| crystal | space group | functional | (ρλ)_c [10⁻¹⁶ Ω m²] |
|---|---|---|---|
| Sr2Ag | I4/mcm | r²SCAN | 19.92 |